Calculated properties

compound	case	method	remark	result
interstitial O near the interface of amorphous HfO2 on amorphous InGaZnO4	1.1 Å into the amorphous HfO2 from interface 2, bonded to 1 Hf + 1 O + 1 Zn at charge +2, bonded to 3 Hf at charge -2	HSE06	one site in one model; a metastable level; this method missed its lab check	transition level above valence band of amorphous InGaZnO4 (-1/-2) 1.86 eV; transition level below conduction band of amorphous InGaZnO4 (-1/-2) 0.76 eV; transition level above valence band of amorphous HfO2 (-1/-2) 1.37 eV; transition level below conduction band of amorphous HfO2 (-1/-2) 4.19 eV
N in place of O near the interface of amorphous SiO₂ atop amorphous InGaZnO₄ in model 2	1.5 Å into the amorphous InGaZnO4 from interface 1	HSE06	one site in one model; one charge is only metastable; the glass itself may hold the carrier; the defect moves or rebonds away from this site; a nearby site is lower; a lower state of another sort isn't counted; includes a wider rearrangement of the stack; an unsure charge correction; this method missed its lab check	transition level above valence band of amorphous InGaZnO4 (+4/+3) 3.56 eV
substitutional N on an O site near the amorphous Al₂O₃/amorphous InGaZnO₄ interface	2.5 Å into the amorphous InGaZnO4 from interface 1	HISS	one site in one model; the glass itself may hold the carrier; includes a wider rearrangement of the stack; the same calculation in HSE06 missed its lab check	transition level above valence band of amorphous InGaZnO4 (+5/-1) 2.71 eV